Simulation summary

Formula, Symmetry, Method, Remark, E_form [eV atom⁻¹]
ZrPt₂In, Fm-3m, SCAN, doubtful: it includes the strain energy of another functional's geometry, -1.0
SrS₂, I4/mcm, DFT (LDA), -, -1.7
La₂Ag₄ZnIn₃, Amm2, DFT-HSE06, doubtful: this method may have relaxed the cell to another structure than the given one, -0.3
Ba2TiS2Te2, I4/mmm, DFT (LDA), doubtful: it includes the strain energy of another functional's geometry, -1.7
CrNi₂, Cmcm, DFT-HSE06, -, 0.6
Al₄N₃P, P3m1, MS1, -, -1.1
ordered Sr₂PCl₀.₅Br₀.₅, P2/m, DFT (LDA), doubtful: it includes the strain energy of another functional's geometry, -1.7
ordered CdTe₀.₂₅S₀.₇₅, P-43m, SCAN+rVV10, -, -0.7
ordered Cd₀.₂Hg₀.₄Zn₀.₄Se, R3m, DFT-HSE06, -, -0.6
ordered In₀.₅GaAl₀.₅NAs, Cm, DFT-r2SCAN, -, -0.4
EuMg₂Au, Cmcm, PET-OMat-S (machine-learned potential), -, -0.5
RhSn₂, Fm-3m, MS-B86bl, -, -0.5